First-principles data

Ba5OSe4 (space group I4/mmm, #139)
functional: PBEsol
directionally averaged hole effective mass (harmonic mean): 0.465 mₑ

InAsN2 (space group P-4m2)
functional: PET-OMAD-S (machine-learned potential)
remark: without LO-TO splitting
highest phonon wavenumber at q = 0 (without LO–TO splitting): 474 cm⁻¹